PBEsol on HSE06 geometries run on wurtzite AlN, Sc_Al–H_i center, charge 0, spin 1/2, about Cs symmetry, nucleus: N with 3 Al at 1.86 to 1.87 Å and 1 Sc at 2.05 Å, 2.44 Å from the atom with the most spin, mean of 2 alike (remark: this charge is never the stable one) finished: a_iso(¹⁴N) = 2.86 MHz, ¹⁴N dipolar HFCC A_dip (A∥ = A_iso + 2A_dip) = 2.17 MHz, e²Qq/h (¹⁴N) = -0.87 MHz, Voronoi spin population of the atom = 0.039 electrons
PBEsol on HSE06 geometries run on wurtzite ZnO [P63mc, hexagonal], Li_Zn–V_O center, charge 0, spin 1/2, about Cs symmetry, nucleus: O with 4 Zn at 1.94 to 2.00 Å, 3.22 Å from the atom with the most spin, mean of 2 alike (remark: this charge is never the stable one) finished: isotropic part of the ¹⁷O hyperfine tensor = -21.5 MHz, anisotropic part b of the ¹⁷O hyperfine interaction (A∥ = a_iso + 2b) = -4.79 MHz, ¹⁷O quadrupole coupling constant = -0.87 MHz, Voronoi spin population of the atom = 0.033 electrons
r2SCAN+rVV10 run on shorted capacitor of polar (Pca21) Hf0.5Zr0.5O2 (001) on Ti-ended TiN(111) and under Nb-ended NbN(111), 8 cation planes thick, ordered alloy, rock-salt TiN and rock-salt NbN strained to fit the film, abrupt single-domain model, polarization counted from cubic fluorite, polarized away from the top interface, planes counted from the interface that the polarization points away from (remark: not checked against measurements; an electrode reconstructed; the film became distorted at an interface) finished: layer-projected DOS at the Fermi energy, cation layer 1 = 0.21 per eV per cation, layer-projected DOS at the Fermi energy, cation layer 2 = 0.016 per eV per cation, layer-projected DOS at the Fermi energy, cation layer 3 = 0.0016 per eV per cation, layer-projected DOS at the Fermi energy, cation layer 4 = 0.00028 per eV per cation, layer-projected DOS at the Fermi energy, cation layer 5 = 0.0010 per eV per cation, layer-projected DOS at the Fermi energy, cation layer 6 = 0.013 per eV per cation
r2SCAN+rVV10 run on short-circuited TiN(111)/AlN(0001)/TiN(111) capacitor with a wurtzite film and Ti-terminated electrodes, 8 cation planes thick, rock-salt TiN strained to fit the film, abrupt single-domain model, with 2/3 N added for each outermost cation at its top interface, polarized away from the top interface, at the interface that the polarization points toward (remark: not checked against measurements; an electrode reconstructed; the film reconstructed here) finished: areal number density of film Al to electrode Ti contacts = 36.0 per nm², smallest interatomic separation between film-side Al and electrode-side Ti = 2.86 Å, average Al(film)–Ti(electrode) bond length = 2.88 Å
harmonic transition-state theory on r2SCAN+rVV10//rev-vdW-DF2 run on the reaction HCl* + O* → OH* + Cl* on Al-terminated θ-CuAl2(001) precovered with 13.7 O per nm², 1.46 nm² cell (remark: the same calculation in rev-vdW-DF2 missed its lab check on clean surfaces' barriers; the surface itself rearranges; the layer rearranges into a lower form than its reference; the layer has a lower arrangement that the search missed; the saddle has no imaginary mode on a rigid slab; the layer rearranges into a higher form than its reference, and a lower one may exist; may include a further rebuilding of the surface; may be too fast, as any rise to the separated fragments isn't counted) finished: log10(k_rev/s⁻¹) at 300 °C, per site at unit coverages = -5.3
r2SCAN+rVV10 run on sulfur-substituted ZnO in the layered hexagonal structure held planar, with 4.17% of anion sites occupied by S, fully relaxed Zn48O46S2 supercell finished: effective number of nearest neighbors of Zn = 4.2, mean bond length around Zn = 2.026 Å, effective number of nearest neighbors of O = 4.2, mean bond length around O = 2.019 Å, effective number of nearest neighbors of S = 5.0, mean bond length around S = 2.265 Å
HSE06 ΔSCF on r2SCAN geometries run on bixbyite In2O3 [Ia-3, cubic], Si_In–Ti_In center, charge +2, on the In site with 6 O at 2.13 to 2.23 Å, atom: Ti with 6 O at 1.85 to 2.35 Å, part of the defect (remark: such values missed their lab check, which had only other elements) finished: Ti 2p BE shift referenced to the titanium-on-indium defect with charge +1 = 0.08 eV
DD-PBE0 + transition-state theory with r2SCAN prefactors run on H2 as a molecular interstitial in an amorphous oxide with cation composition Ga:Zn = 2:1, mean across sites adjacent to voids (remark: a learned potential made the glass; not checked against measurements) finished: log10 hop frequency per second over the lowest barrier taking H2 to one H bonded to a metal plus a hydroxyl, charge 0, 100 °C = 1.7